## ordered CoAs<sub>0.5</sub>P<sub>0.5</sub> [Pmn2<sub>1</sub>, orthorhombic]
r²SCAN results
D(E<sub>F</sub>): 0.32 per eV per atom

## intermetallic Nb<sub>4</sub>RuPt<sub>3</sub> [Pmmm, orthorhombic]
r²SCAN results
D(E<sub>F</sub>): 0.72 per eV per atom

## indium tin telluride InSn<sub>2</sub>Te<sub>4</sub> [I-42d, tetragonal]
r2SCAN+rVV10 results
D(E<sub>F</sub>): 0.29 per eV per atom

## intermetallic TiPd<sub>2</sub>Pt [P4/mmm, tetragonal]
r²SCAN results
D(E<sub>F</sub>): 0.22 per eV per atom

## molybdenum aluminum silicide Mo<sub>2</sub>Al<sub>8</sub>Si [C2/m, monoclinic]
r²SCAN results
D(E<sub>F</sub>): 0.35 per eV per atom

## intermetallic RhPd<sub>12</sub>Ag<sub>3</sub> [P4/mmm, tetragonal]
r²SCAN results
D(E<sub>F</sub>): 0.98 per eV per atom

## intermetallic TiNbMnFe [F-43m, cubic]
r²SCAN results
D(E<sub>F</sub>): 0.26 per eV per atom

## Y2Au3Ga5 [P-4m2]
r²SCAN results
D(E<sub>F</sub>): 0.34 per eV per atom